DFT results

Task: estimate the HISS result for KInO2 (11-20) (P6_3/mmc) (6.6 Å slab).
Answer: electron affinity χ 1.6 eV

Task: estimate the EV93 result for Tl2ZnF4 (100) (I4/mmm) (4.1 Å slab).
Answer: electron affinity χ 1.9 eV

Q: What does GAM give for TbHO2 (010) (P2_1/m) (3.6 Å slab)?
A: The electron affinity χ is 3.0 eV.

Q: What does GGA-PBEsol give for the (010) surface of InBiTe (Pnma) (6.7 Å film)?
A: The electron affinity χ is 4.1 eV.

Q: What does optPBE-vdW give for the (010) surface of Ag2ZnIn2S5 (Cm) (6.0 Å film)?
A: The electron affinity χ is 5.1 eV.

Q: What does GGA-PBEsol give for Cs2NbSeCl5 (100) (I4mm) (7.3 Å slab)?
A: The electron affinity χ is 4.4 eV.

Q: What does r²SCAN give for the (110) surface of YbVO4 (I41/amd) (9.9 Å film) (remark: doubtful; 4f levels left out)?
A: The electron affinity χ is 5.0 eV.

Task: estimate the HISS+SOC result for InAl3P2Sb2 (11-20) (P3m1) (4.2 Å slab).
Answer: electron affinity χ 3.5 eV

Task: estimate the PBEsol+U result for the (11-20) surface of InMnVF6 (P312) (11.0 Å film).
Answer: electron affinity χ 3.7 eV

Q: What does HISS give for a sheet of RhBr3 (C2/m) (4 layers)?
A: The electron affinity χ is 4.3 eV.

Q: What does HSE give for the (001) surface of AgGaOS (P21/c) (8.7 Å film)?
A: The electron affinity χ is 4.0 eV.

Task: estimate the r²SCAN result for BaCaSi (010) (Pnma) (7.5 Å slab).
Answer: electron affinity χ 2.5 eV

In experiments on AlAs (F-43m), the electron affinity is 3.5 eV (approximate value).
Task: estimate the PBEsol+SOC result for zinc-blende AlAs (110) (F-43m) (12.1 Å slab).
Answer: electron affinity χ 4.4 eV

Task: estimate the HSE result for the (010) surface of K2CdSbH (P21/m) (9.6 Å film).
Answer: electron affinity χ 1.8 eV

Task: estimate the GGA-PBEsol result for ordered MgS0.2Te0.8 (100) (I-4m2) (9.0 Å slab) (remark: doubtful: the cells may differ in a second way, such as a distortion that only some of them made, so their differences needn't come from the stated change).
Answer: electron affinity χ 3.4 eV

Q: What does GGA-PBEsol give for half-Heusler LiMgN (110) (3.5 Å slab)?
A: The electron affinity χ is 2.3 eV.

Task: estimate the HSE result for In5N2PAs2 (100) (Imm2) (5.9 Å slab).
Answer: electron affinity χ 4.2 eV

Task: estimate the GGA-PBEsol result for the (100) surface of Cd4SnSe5 (I4/mmm) (4.0 Å film).
Answer: electron affinity χ 4.0 eV

Task: estimate the N12-SX result for Zn2AlNO2 (100) (Cmc2_1) (9.5 Å slab).
Answer: electron affinity χ 2.6 eV

Task: estimate the r²SCAN result for BaNiAuP (101) (P4/nmm) (3.7 Å slab).
Answer: electron affinity χ 4.1 eV

Q: What does GGA-PBEsol give for the (110) surface of Cu2HfSe2Te (C2/m) (11.5 Å film)?
A: The electron affinity χ is 4.5 eV.

Task: estimate the DFT-LDA result for AgHS (110) (Ama2) (6.5 Å slab).
Answer: electron affinity χ 3.3 eV

Task: estimate the GGA-PBEsol result for the (100) surface of In5P3As2 (C2) (9.4 Å film).
Answer: electron affinity χ 3.9 eV

Task: estimate the MS1 result for Rb2LiRhBr6 (11-20) (P-3m1) (14.5 Å slab).
Answer: electron affinity χ 4.0 eV

Task: estimate the HSE06+D3 result for a sheet of GaSe2 (P-1) (1 layer).
Answer: electron affinity χ 3.6 eV

Q: What does HSE give for a sheet of MnNiS4 (remark: doubtful)?
A: The electron affinity χ is 5.2 eV.

Q: What does HSE06@PBE give for the (010) surface of InGa3P2As2 (Cm) (10.0 Å film)?
A: The electron affinity χ is 4.0 eV.

Task: estimate the mTASK result for a freestanding sheet of Al3B5N5P3 (Cm) (number of layers: 2) (remark: doubtful: the cell may not be fully relaxed).
Answer: electron affinity χ 3.4 eV

Q: What does GGA-PBEsol give for CsTlF2 (001) (C2/m) (10.8 Å slab)?
A: The electron affinity χ is 1.9 eV.

Task: estimate the HSE result for NbGaF6 (001) (Fm-3m) (9.0 Å slab).
Answer: electron affinity χ 3.7 eV

Q: What does HSE give for MgV2O6 (001) (C2/c) (8.1 Å slab)?
A: The electron affinity χ is 4.8 eV.

Task: estimate the GGA-PBEsol result for BeZnTe2 (010) (Cm) (8.2 Å slab).
Answer: electron affinity χ 3.4 eV